First-principles data

RPBE run on CoSn (P6/mmm), CoSn-type structure, in shear on (0001) along [-12-10], other stresses relaxed finished: shear component of the Cauchy stress at an imposed shear strain of 1.4% = 0.91 GPa, shear component of the Cauchy stress at an imposed shear strain of 3.5% = 2.26 GPa, shear component of the Cauchy stress at an imposed shear strain of 7% = 4.39 GPa, shear component of the Cauchy stress at an imposed shear strain of 10.5% = 6.29 GPa, shear component of the Cauchy stress at an imposed shear strain of 14% = 7.86 GPa, shear component of the Cauchy stress at an imposed shear strain of 17.5% = 9.04 GPa
DFT (PBEsol) run on GaSb (gallium antimonide) (F-43m, #216), shear plane (111), shear direction [11-2], isotropic tension held at 2 GPa, remaining stresses relaxed, with the hydrostatically expanded crystal as the stress and strain reference finished: shear component of the Cauchy stress at an imposed shear strain of 21% = 3.28 GPa, shear component of the Cauchy stress at an imposed shear strain of 24.5% = 3.37 GPa, shear component of the Cauchy stress at an imposed shear strain of 28% = 3.41 GPa, shear component of the Cauchy stress at an imposed shear strain of 31.5% = 3.36 GPa, shear component of the Cauchy stress at an imposed shear strain of 35% = 3.27 GPa
DFT (PBEsol) run on ScN (scandium nitride) (Fm-3m, #225), sheared along [1-10] on (110), cell otherwise free to relax finished: shear component of the Cauchy stress at an imposed shear strain of 1.4% = 2.23 GPa, shear component of the Cauchy stress at an imposed shear strain of 3.5% = 5.52 GPa
RPBE run on Ag (Fm-3m, #225), sheared along [-1-12] on (111), cell otherwise free to relax finished: shear component of the Cauchy stress at an imposed shear strain of 1.4% = 0.23 GPa, shear component of the Cauchy stress at an imposed shear strain of 3.5% = 0.63 GPa, shear component of the Cauchy stress at an imposed shear strain of 7% = 1.39 GPa, shear component of the Cauchy stress at an imposed shear strain of 10.5% = 2.19 GPa
DFT (PBEsol) run on BN (P63mc), wurtzite structure, in shear on (0001) along [2-1-10], other stresses relaxed finished: shear component of the Cauchy stress at an imposed shear strain of 21% = 60.7 GPa, shear component of the Cauchy stress at an imposed shear strain of 24.5% = 67.0 GPa, shear component of the Cauchy stress at an imposed shear strain of 28% = 71.6 GPa, shear component of the Cauchy stress at an imposed shear strain of 29.8% = 72.7 GPa, shear component of the Cauchy stress at an imposed shear strain of 30.6% = 72.4 GPa
optB88-vdW run on C (P63/mmc, #194), graphitic lattice, [-12-10] shear loading on (10-10), otherwise stress-free (remark: past the first instability in r2SCAN+rVV10) finished: shear component of the Cauchy stress at an imposed shear strain of 1.4% = 6.04 GPa, shear component of the Cauchy stress at an imposed shear strain of 3.5% = 15.0 GPa, shear component of the Cauchy stress at an imposed shear strain of 7% = 29.9 GPa, shear component of the Cauchy stress at an imposed shear strain of 10.5% = 44.3 GPa, shear component of the Cauchy stress at an imposed shear strain of 14% = 58.1 GPa, shear component of the Cauchy stress at an imposed shear strain of 17.5% = 70.9 GPa
r2SCAN meta-GGA run on AlAs (F-43m), under a constant hydrostatic pressure of 8 GPa, in shear on (111) along [11-2], other stresses relaxed, stress and strain counted from the hydrostatic state finished: shear component of the Cauchy stress at an imposed shear strain of 21% = 4.33 GPa, shear component of the Cauchy stress at an imposed shear strain of 24.5% = 4.62 GPa, shear component of the Cauchy stress at an imposed shear strain of 28% = 4.86 GPa, shear component of the Cauchy stress at an imposed shear strain of 31.5% = 4.94 GPa, shear component of the Cauchy stress at an imposed shear strain of 35% = 4.94 GPa, shear component of the Cauchy stress at an imposed shear strain of 38.5% = 4.85 GPa
DFT (PBEsol) run on CdSe (cadmium selenide) (P63mc, #186), wurtzite phase, under pure shear stress on the (0001) plane in the [2-1-10] direction finished: shear component of the Cauchy stress at an imposed shear strain of 1.4% = 0.18 GPa, shear component of the Cauchy stress at an imposed shear strain of 3.5% = 0.45 GPa, shear component of the Cauchy stress at an imposed shear strain of 7% = 0.88 GPa, shear component of the Cauchy stress at an imposed shear strain of 10.5% = 1.28 GPa, shear component of the Cauchy stress at an imposed shear strain of 14% = 1.64 GPa, shear component of the Cauchy stress at an imposed shear strain of 17.5% = 1.93 GPa
DFT (PBEsol) run on Pt-Al compound PtAl2 (Fm-3m, #225), fluorite structure, P = −2 GPa, (001)[110] shear, remaining stress components relaxed, shear stress and strain measured from the hydrostatically stretched reference (remark: past the first instability in r2SCAN) finished: shear component of the Cauchy stress at an imposed shear strain of 35% = 10.9 GPa, shear component of the Cauchy stress at an imposed shear strain of 35.9% = 11.1 GPa
RPBE run on InAs (indium arsenide) (F-43m, #216), shear plane (111), shear direction [11-2], isotropic tension held at 2 GPa, remaining stresses relaxed, with the hydrostatically expanded crystal as the stress and strain reference finished: shear component of the Cauchy stress at an imposed shear strain of 21% = 2.87 GPa, shear component of the Cauchy stress at an imposed shear strain of 24.5% = 3.12 GPa, shear component of the Cauchy stress at an imposed shear strain of 28% = 3.33 GPa, shear component of the Cauchy stress at an imposed shear strain of 31.5% = 3.50 GPa, shear component of the Cauchy stress at an imposed shear strain of 35% = 3.63 GPa, shear component of the Cauchy stress at an imposed shear strain of 38.5% = 3.73 GPa
r2SCAN meta-GGA run on GaAs (gallium arsenide) (F-43m, #216), periodically ordered alloy containing 1 Ge_Ga per 8 Ga lattice sites, neutral Ga7GeAs8 supercell, space group F-43m, (111)[11-2] shear, all other stress components relaxed finished: shear component of the Cauchy stress at an imposed shear strain of 1.4% = 0.36 GPa, shear component of the Cauchy stress at an imposed shear strain of 3.5% = 0.83 GPa, shear component of the Cauchy stress at an imposed shear strain of 7% = 1.47 GPa, shear component of the Cauchy stress at an imposed shear strain of 10.5% = 2.08 GPa, shear component of the Cauchy stress at an imposed shear strain of 14% = 2.70 GPa, shear component of the Cauchy stress at an imposed shear strain of 17.5% = 3.32 GPa
RPBE run on Cu-Al compound CuAl2 (I4/mcm, #140), C16 phase, pure shear stress on the (011) plane in the [11-1] direction finished: shear component of the Cauchy stress at an imposed shear strain of 1.4% = 0.58 GPa, shear component of the Cauchy stress at an imposed shear strain of 3.5% = 1.39 GPa, shear component of the Cauchy stress at an imposed shear strain of 7% = 2.26 GPa, shear component of the Cauchy stress at an imposed shear strain of 10.5% = 3.42 GPa, shear component of the Cauchy stress at an imposed shear strain of 14% = 5.21 GPa, shear component of the Cauchy stress at an imposed shear strain of 17.5% = 6.34 GPa
r2SCAN meta-GGA run on Pd-Al compound Pd2Al3 (P-3m1, #164), D5₁₃ lattice, sheared in [-12-10] on (10-11) with the cell free to relax all other stresses (remark: the indices depend on the axes' setting, which may be turned 180° about c from the usual one) finished: shear component of the Cauchy stress at an imposed shear strain of 21% = 13.2 GPa
RPBE run on CoAl (Pm-3m), in shear on (123) along [-1-11], other stresses relaxed finished: shear component of the Cauchy stress at an imposed shear strain of 42% = 11.0 GPa
DFT (PBEsol) run on InN (indium nitride) (P63mc, #186), wurtzite phase, under pure shear stress on the (10-10) plane in the [-12-10] direction finished: shear component of the Cauchy stress at an imposed shear strain of 1.4% = 0.76 GPa, shear component of the Cauchy stress at an imposed shear strain of 3.5% = 1.89 GPa, shear component of the Cauchy stress at an imposed shear strain of 7% = 3.69 GPa, shear component of the Cauchy stress at an imposed shear strain of 10.5% = 5.33 GPa, shear component of the Cauchy stress at an imposed shear strain of 14% = 6.74 GPa, shear component of the Cauchy stress at an imposed shear strain of 17.5% = 7.84 GPa
DFT (PBEsol) run on Al-Sc compound Al3Sc (Pm-3m, #221), L1₂ structure, shear on (001) along [110], all other stresses relaxed finished: shear component of the Cauchy stress at an imposed shear strain of 21% = 11.1 GPa
RPBE run on Co (P63/mmc), in shear on (11-22) along [11-2-3], other stresses relaxed finished: shear component of the Cauchy stress at an imposed shear strain of 14% = 5.96 GPa
r2SCAN meta-GGA run on BaTiO3 (barium titanium oxide) (P4mm, #99), tetragonal perovskite cell, (010) plane sheared in [101], only that shear stress nonzero (remark: in r2SCAN the structure is unstable, or nearly so, even before it's strained; the structure may change to another form before the highest stress) finished: shear component of the Cauchy stress at an imposed shear strain of 15.8% = 10.3 GPa, shear component of the Cauchy stress at an imposed shear strain of 17.5% = 10.4 GPa, shear component of the Cauchy stress at an imposed shear strain of 19.2% = 10.2 GPa, shear component of the Cauchy stress at an imposed shear strain of 21% = 10.2 GPa, shear component of the Cauchy stress at an imposed shear strain of 24.5% = 10.5 GPa, shear component of the Cauchy stress at an imposed shear strain of 28% = 11.1 GPa
RPBE run on Ru (Fm-3m, #225), sheared along [1-10] on (111), cell otherwise free to relax finished: shear component of the Cauchy stress at an imposed shear strain of 1.4% = 1.94 GPa, shear component of the Cauchy stress at an imposed shear strain of 3.5% = 4.82 GPa, shear component of the Cauchy stress at an imposed shear strain of 7% = 9.86 GPa
DFT (PBEsol) run on Ti2AlC (titanium aluminum carbide) (P63/mmc, #194), MAX phase, (0001)[2-1-10] shear, other stresses relaxed finished: shear component of the Cauchy stress at an imposed shear strain of 1.4% = 1.62 GPa, shear component of the Cauchy stress at an imposed shear strain of 3.5% = 3.97 GPa, shear component of the Cauchy stress at an imposed shear strain of 7% = 7.39 GPa, shear component of the Cauchy stress at an imposed shear strain of 10.5% = 9.82 GPa, shear component of the Cauchy stress at an imposed shear strain of 12.2% = 10.5 GPa, shear component of the Cauchy stress at an imposed shear strain of 14% = 10.8 GPa
r2SCAN meta-GGA run on WC (tungsten carbide) (P-6m2, #187), WC prototype, fully relaxed shear in the (11-22)[-1-123] slip system finished: shear component of the Cauchy stress at an imposed shear strain of 21% = 69.7 GPa, shear component of the Cauchy stress at an imposed shear strain of 24.5% = 75.9 GPa, shear component of the Cauchy stress at an imposed shear strain of 28% = 78.0 GPa, shear component of the Cauchy stress at an imposed shear strain of 31.5% = 76.3 GPa
r2SCAN meta-GGA run on W5Si3 (I4/mcm), W5Si3-type structure, in shear on (010) along [001], other stresses relaxed finished: shear component of the Cauchy stress at an imposed shear strain of 21% = 18.2 GPa, shear component of the Cauchy stress at an imposed shear strain of 22.6% = 18.2 GPa, shear component of the Cauchy stress at an imposed shear strain of 24.5% = 18.1 GPa, shear component of the Cauchy stress at an imposed shear strain of 28% = 17.8 GPa
RPBE run on Ni-Al compound Ni2Al3 (P-3m1, #164), D5₁₃ lattice, sheared in [-12-10] on (10-11) with the cell free to relax all other stresses (remark: the indices depend on the axes' setting, which may be turned 180° about c from the usual one) finished: shear component of the Cauchy stress at an imposed shear strain of 1.4% = 1.14 GPa, shear component of the Cauchy stress at an imposed shear strain of 3.5% = 2.81 GPa, shear component of the Cauchy stress at an imposed shear strain of 7% = 5.48 GPa, shear component of the Cauchy stress at an imposed shear strain of 10.5% = 7.97 GPa, shear component of the Cauchy stress at an imposed shear strain of 14% = 10.1 GPa, shear component of the Cauchy stress at an imposed shear strain of 17.5% = 12.0 GPa
r2SCAN meta-GGA run on Ge (Fd-3m), ordered alloy with S on 1 of 16 Ge sites, neutral Ge15S cell of symmetry F-43m, in shear on (111) along [11-2], other stresses relaxed finished: shear component of the Cauchy stress at an imposed shear strain of 1.4% = 0.41 GPa, shear component of the Cauchy stress at an imposed shear strain of 3.5% = 0.97 GPa, shear component of the Cauchy stress at an imposed shear strain of 7% = 1.70 GPa, shear component of the Cauchy stress at an imposed shear strain of 10.5% = 2.30 GPa, shear component of the Cauchy stress at an imposed shear strain of 14% = 2.83 GPa, shear component of the Cauchy stress at an imposed shear strain of 17.5% = 3.33 GPa
RPBE run on Ru-Al compound Ru2Al3 (I4/mmm, #139), Os2Al3 prototype, fully relaxed shear in the (010)[100] slip system finished: shear component of the Cauchy stress at an imposed shear strain of 1.4% = 1.66 GPa, shear component of the Cauchy stress at an imposed shear strain of 3.5% = 4.12 GPa, shear component of the Cauchy stress at an imposed shear strain of 7% = 7.99 GPa, shear component of the Cauchy stress at an imposed shear strain of 10.5% = 11.4 GPa, shear component of the Cauchy stress at an imposed shear strain of 14% = 14.4 GPa, shear component of the Cauchy stress at an imposed shear strain of 17.5% = 17.1 GPa
r2SCAN meta-GGA run on Ir-Al compound IrAl3 (P63/mmc, #194), Na3As prototype, fully relaxed shear in the (01-10)[2-1-10] slip system finished: shear component of the Cauchy stress at an imposed shear strain of 1.4% = 0.53 GPa, shear component of the Cauchy stress at an imposed shear strain of 3.5% = 1.57 GPa, shear component of the Cauchy stress at an imposed shear strain of 7% = 3.64 GPa, shear component of the Cauchy stress at an imposed shear strain of 10.5% = 5.36 GPa, shear component of the Cauchy stress at an imposed shear strain of 14% = 7.47 GPa, shear component of the Cauchy stress at an imposed shear strain of 17.5% = 9.50 GPa
DFT (PBEsol) run on HfC (hafnium carbide) (Fm-3m, #225), sheared along [11-2] on (111), cell otherwise free to relax (remark: past the first instability in r2SCAN) finished: shear component of the Cauchy stress at an imposed shear strain of 42% = 56.4 GPa, shear component of the Cauchy stress at an imposed shear strain of 45.5% = 55.8 GPa, shear component of the Cauchy stress at an imposed shear strain of 49% = 53.7 GPa
RPBE run on SiC (F-43m), in shear on (110) along [1-10], other stresses relaxed finished: shear component of the Cauchy stress at an imposed shear strain of 42% = 35.5 GPa, shear component of the Cauchy stress at an imposed shear strain of 45.5% = 36.6 GPa, shear component of the Cauchy stress at an imposed shear strain of 49% = 37.4 GPa, shear component of the Cauchy stress at an imposed shear strain of 52.5% = 36.4 GPa
r2SCAN meta-GGA run on Ni (Fm-3m, #225), sheared along [1-10] on (111), cell otherwise free to relax finished: shear component of the Cauchy stress at an imposed shear strain of 15.8% = 7.20 GPa, shear component of the Cauchy stress at an imposed shear strain of 17.5% = 6.72 GPa
RPBE run on CdS (cadmium sulfide) (P63mc, #186), wurtzite phase, under pure shear stress on the (10-10) plane in the [-12-10] direction finished: shear component of the Cauchy stress at an imposed shear strain of 21% = 2.79 GPa, shear component of the Cauchy stress at an imposed shear strain of 24.5% = 2.99 GPa, shear component of the Cauchy stress at an imposed shear strain of 28% = 3.10 GPa, shear component of the Cauchy stress at an imposed shear strain of 29.8% = 3.11 GPa, shear component of the Cauchy stress at an imposed shear strain of 31.5% = 3.10 GPa, shear component of the Cauchy stress at an imposed shear strain of 35% = 2.96 GPa
r2SCAN meta-GGA run on InSb (indium antimonide) (F-43m, #216), sheared along [1-10] on (111), cell otherwise free to relax finished: shear component of the Cauchy stress at an imposed shear strain of 1.4% = 0.25 GPa, shear component of the Cauchy stress at an imposed shear strain of 3.5% = 0.62 GPa, shear component of the Cauchy stress at an imposed shear strain of 7% = 1.23 GPa, shear component of the Cauchy stress at an imposed shear strain of 10.5% = 1.78 GPa, shear component of the Cauchy stress at an imposed shear strain of 14% = 2.26 GPa, shear component of the Cauchy stress at an imposed shear strain of 17.5% = 2.65 GPa
RPBE run on TaN (tantalum nitride) (P-62m, #189), ε structure, shear loading along [0001] on (11-20), remaining stress components relaxed to zero finished: shear component of the Cauchy stress at an imposed shear strain of 1.4% = 2.51 GPa, shear component of the Cauchy stress at an imposed shear strain of 3.5% = 6.23 GPa, shear component of the Cauchy stress at an imposed shear strain of 7% = 12.1 GPa, shear component of the Cauchy stress at an imposed shear strain of 10.5% = 17.3 GPa, shear component of the Cauchy stress at an imposed shear strain of 14% = 21.3 GPa, shear component of the Cauchy stress at an imposed shear strain of 15.8% = 22.5 GPa